Calculated properties

r2SCAN gives GdZn₃O₄ [P2₁/m] (remark: the magnetic order is undecided) a total magnetic moment per atom of 0.0 Bohr magnetons per atom.
r2SCAN predicts that VCrRu₂ [Fm3̄m] (remark: the magnetic order is undecided) has a total magnetic moment per atom of 0.0 Bohr magnetons per atom.
r²SCAN+rVV10 gives MgTe (magnesium telluride) [I4₁md] a total magnetic moment per atom of 0.0 Bohr magnetons per atom.
r²SCAN+rVV10 predicts that Au₄PCl [Cmcm] has a total magnetic moment per atom of 0.0 Bohr magnetons per atom.
r²SCAN+rVV10 predicts that ScMg3TiSb4 [P3m1] has a total magnetic moment per atom of 0.0 Bohr magnetons per atom.
r²SCAN+rVV10 predicts that BiNbSb₂Te₆ [P1] (remark: the magnetic order is undecided) has a total magnetic moment per atom of 0.1 Bohr magnetons per atom.
r²SCAN+rVV10 gives Bi₂Mg₉Te₆ [C2] a total magnetic moment per atom of 0.0 Bohr magnetons per atom.
r²SCAN+rVV10 gives TiCu₄As₂P₂ [R3̄m] a total magnetic moment per atom of 0.0 Bohr magnetons per atom.
r²SCAN+rVV10 predicts that rocksalt thorium monoantimonide has a total magnetic moment per atom of 0.0 Bohr magnetons per atom.
r²SCAN+rVV10 gives LaNbF₇ [C2/c] a total magnetic moment per atom of 0.0 Bohr magnetons per atom.
r2SCAN predicts that ZrMnNi [Amm2] has a total magnetic moment per atom of 0.9 Bohr magnetons per atom.
r2SCAN gives NaCoH₄ [Cmcm] a total magnetic moment per atom of 0.0 Bohr magnetons per atom.
r2SCAN gives InTa₃N₆ [P3̄1m] a total magnetic moment per atom of 0.0 Bohr magnetons per atom.
r²SCAN+rVV10 predicts that Nb₅N₄ [P31m] has a total magnetic moment per atom of 0.0 Bohr magnetons per atom.
r2SCAN gives Mo₃NH₂ [P6̄m2] a total magnetic moment per atom of 0.0 Bohr magnetons per atom.
r²SCAN+rVV10 gives AgMn₂AlTe₄ [I4̄2m] a total magnetic moment per atom of 0.0 Bohr magnetons per atom.
PBEsol predicts that V₂Pd₇Te₂ [Amm2] has a total magnetic moment per atom of 0.0 Bohr magnetons per atom.
r2SCAN gives Ca₂MnGeO₆ [P2₁/c] (remark: the magnetic order is undecided) a total magnetic moment per atom of 0.3 Bohr magnetons per atom.
r²SCAN+U+rVV10 gives beta-copper gallium oxide a total magnetic moment per atom of 0.0 Bohr magnetons per atom.
r2SCAN gives Fe₉Ni₂Ir₅ [P4/mmm] a total magnetic moment per atom of 2.1 Bohr magnetons per atom.
r2SCAN predicts that CuSc3O6 [Ibca] has a total magnetic moment per atom of 0.0 Bohr magnetons per atom.
r2SCAN gives In4Hf3O12 [R3] a total magnetic moment per atom of 0.0 Bohr magnetons per atom.
r²SCAN+rVV10 predicts that Co₂FeSe₃ [R3̄c] (remark: the magnetic order is undecided) has a total magnetic moment per atom of 0.0 Bohr magnetons per atom.
r2SCAN gives CsWN2 [Fd-3m] a total magnetic moment per atom of 0.0 Bohr magnetons per atom.
r2SCAN predicts that In₂IrO₅ [P2/m] has a total magnetic moment per atom of 0.0 Bohr magnetons per atom.
r2SCAN gives Ge₂S₄F [P2₁/c] a total magnetic moment per atom of 0.0 Bohr magnetons per atom.
r²SCAN+U predicts that Ca₃Fe₂Si₄O₁₄ [C2/c] has a total magnetic moment per atom of 0.0 Bohr magnetons per atom.
r²SCAN+rVV10 predicts that Ga₂Te [P3̄m1] has a total magnetic moment per atom of 0.0 Bohr magnetons per atom.
r2SCAN predicts that Ba2LaSc2AlO8 [Pmc21] has a total magnetic moment per atom of 0.0 Bohr magnetons per atom.
r2SCAN predicts that Be7Ni8Cr14Sn2O40 [P1] has a total magnetic moment per atom of 0.0 Bohr magnetons per atom.
r²SCAN+U gives Ti₃Ru₂Ir₃Si₂O₂₀ [Cmm2] (remark: the magnetic order is undecided) a total magnetic moment per atom of 0.0 Bohr magnetons per atom.
r2SCAN gives Cr3Fe3Ga2B [P-62m] a total magnetic moment per atom of 0.0 Bohr magnetons per atom.